Calculated properties

| compound | symmetry | system | functional | remark | result |
|---|---|---|---|---|---|
| Y3RhPd2InSn2 (010) surface | Amm2 | 6.6 Å thick | SOGGA | doubtful: it includes the strain energy of another functional's geometry | E_surf 1.5 J m⁻² |
| V4NiGa | Cmmm | - | GGA-PBEsol | - | volume 13 Å³/atom |
| Pd2CuAl3 | P-3m1 | - | PET-OMat-S (machine-learned potential) | - | min. optical phonon freq. at Γ (imag. as negative) 83.35 1/cm |
| ScPd2Cu | - | thin (100)-oriented layer, ~10 Å slab cut parallel to {110} of the tetragonal parent structure, with Mn occupying the outermost Cu sites | GGA-PBEsol | - | average nearest-neighbour interatomic distance 2.690 Å; height difference Δz between the highest and lowest atoms 8.475 Å; nearest-neighbor distance between a substituted site and the rest of the film 2.676 Å |
| IrIn8O8 | I4/mmm | Pb dopant on an In site (Pb_In) (site 2 of 2), 1-in-16 replacement | MACE-MPA-0 (machine-learned potential) | - | energy of substitution 1.2 eV |
| Pd3Se2 (100) surface | Cmcm | 7.1 Å thick | GGA-PBEsol | - | calculated band gap 0.0 eV |
| Sr2PrSbO6 | P21/c | neutral Pr vacancy (V_Pr), 40-atom host supercell | r²SCAN | - | net μ_spin per cell 3 Bohr magnetons; max. atomic spin moment ms 1.150 Bohr magnetons |
| NaCu4Se2S2 | P3m1 | - | PET-OMat-S (machine-learned potential) | - | max. Γ phonon freq. (computed cell) 323.8 1/cm |
| Tl3TaS3Se | R3m | Cd substituting for Tl, 1 in 12 | GGA-PBEsol | - | net μ_spin per cell 0.983 Bohr magnetons; max. atomic spin moment ms 0.227 Bohr magnetons |
| 1T-palladium diselenide | P-3m1 | Ni dopant on a Pd site (Ni_Pd), 1-in-9 replacement | SCAN+rVV10 | - | energy of substitution 0.1 eV |
| La2STe2 | Cmc21 | Bi dopant on a Te site (Bi_Te) (10-fold site), 1-in-12 replacement | HSE | - | calculated largest energy gap near the Fermi level 0.976 eV; calculated E_LUMO − E_HOMO 0.976 eV; net μ_spin per cell 1 Bohr magnetons; max. atomic spin moment ms 0.431 Bohr magnetons |
| ordered Ge0.3125Si0.6875 | P3m1 | C dopant on a Ge site (C_Ge) (site 3 of 5), 1-in-20 replacement | HSE | - | calculated largest energy gap near the Fermi level 0.404 eV; calculated E_LUMO − E_HOMO 0.404 eV |